{"formula": "Ba2ScO3Cl", "sg": "P4/nmm", "xc": "r2SCAN+D3(BJ)-ATM", "remark": "without LO-TO splitting", "highest zone-center phonon [cm⁻¹]": 625}
{"formula": "Ga3AlSbAs3", "sg": "Pmm2", "xc": "GFN1-xTB (tight binding)", "remark": "without LO-TO splitting", "highest zone-center phonon [cm⁻¹]": 335}
{"formula": "Pb5 S3 Te2", "sg": "I-4m2", "xc": "r²SCAN", "remark": "without LO-TO splitting", "highest zone-center phonon [cm⁻¹]": 163}
{"formula": "C3 Ge1 Sn1 Zr3", "sg": "Amm2", "xc": "PET-MAD-S 1.6 (machine-learned potential)", "remark": "without LO-TO splitting", "highest zone-center phonon [cm⁻¹]": 607}
{"formula": "B2 Ba3 O12 Ti3", "sg": "P-62m", "case": "(0001)-plane biaxial strain: +1.6%, cell clamped out of plane", "xc": "r²SCAN", "remark": "without LO-TO splitting", "highest zone-center phonon [cm⁻¹]": 1286}
{"formula": "Ba2 Hf1 S2 Te2", "sg": "I4/mmm", "xc": "SevenNet-l3i5 (machine-learned potential)", "remark": "without LO-TO splitting", "highest zone-center phonon [cm⁻¹]": 273}
{"formula": "Cs3PS3", "sg": "R3m", "case": "+0.75% uniaxial strain along [1-100]", "xc": "GGA-PBEsol", "remark": "without LO-TO splitting", "highest zone-center phonon [cm⁻¹]": 440}
{"formula": "O6 Sr1 W2", "sg": "C2/m", "case": "(001)-plane biaxial strain: -1.5%, cell clamped out of plane", "xc": "HSE06", "remark": "without LO-TO splitting", "highest zone-center phonon [cm⁻¹]": 810}
{"formula": "Ca1 S2", "sg": "Cmcm", "xc": "HISS", "remark": "without LO-TO splitting", "highest zone-center phonon [cm⁻¹]": 517}
{"formula": "As1 Au1 Ge1", "sg": "P3m1", "xc": "GGA-PBEsol", "remark": "without LO-TO splitting", "highest zone-center phonon [cm⁻¹]": 153}
{"formula": "Nb1 Se4 Ti1", "sg": "P2/m", "case": "(001)-plane biaxial strain: +2%, cell clamped out of plane", "xc": "GFN1-xTB (tight binding)", "remark": "doubtful: it relaxed to a cell whose proportions differ from the given one's by over 8%; without LO-TO splitting", "highest zone-center phonon [cm⁻¹]": 272}
{"formula": "CdVPd2", "sg": "P4/mmm", "xc": "HSE06", "remark": "without LO-TO splitting", "highest zone-center phonon [cm⁻¹]": 278}